First-principles data

crystal	space group	theory	remark	formation energy from the elements [eV/atom]
In2Al3PAs4	I-4m2, tetragonal	DFT (LDA)	-	-0.4
ScGe2InSe5	P3m1, trigonal	rVV10	-	-0.7
In2Al3P5	I-4m2, tetragonal	DFT (LDA)	-	-0.5
TaWIr6	P4/mmm, tetragonal	DFT-PBEsol	-	-0.5
Cu2GaBSe4	I-4	DFT-HSE06	-	-0.4
AgCu2AsSe4	I-42m, tetragonal	DFT (LDA)	doubtful: it includes the strain energy of another functional's geometry	-0.1
In2ZnSiN4	Pm, monoclinic	MACE-MPA-0 (machine-learned potential)	-	-0.2
BaAl2Zn2	I4/mmm	DFT (LDA)	-	-0.3